Task: estimate the DFT (r2SCAN) result for an O atom (bonded to 3 In and 1 Ga; 3.96 Å from the defect) at interstitial H (charge -1; as a hydroxyl; nearest metals In at 2.7 Å, Zn at 2.7 Å, Zn at 2.7 Å, Ga at 2.9 Å and Zn at 3.0 Å) in amorphous In-Ga-Zn oxide (In:Ga:Zn = 2:1:2) (remark: not checked against measurements; a learned potential made the glass; metals trap two of the electrons, and in HSE06 such forms are almost never as stable as charge +1; includes a lasting rearrangement of the glass; without the cell's charged background, about 0.2 eV higher per unit of positive charge; with the core hole its sign may differ).
Answer: initial-state O 1s core-level binding energy shift relative to the O average in the defect-free film -0.04 eV and initial-state contribution to the O 1s binding energy shift, referenced to the same atom with no defect present -0.09 eV

Task: estimate the DFT (r2SCAN) result for an O atom (bonded to 3 In; 2.73 Å from the defect) at an O vacancy (charge 0; the missing O was bonded to 4 In; nearest metals In at 1.8 Å, In at 2.0 Å, In at 2.4 Å, In at 2.7 Å and In at 3.6 Å) in a-InGaZnO (In:Ga:Zn = 4:1:1) (remark: not checked against measurements; a learned potential made the glass; it may ionize in a larger cell; with the core hole its sign may differ).
Answer: initial-state O 1s core-level binding energy shift relative to the O average in the defect-free film -0.25 eV and initial-state contribution to the O 1s binding energy shift, referenced to the same atom with no defect present -0.04 eV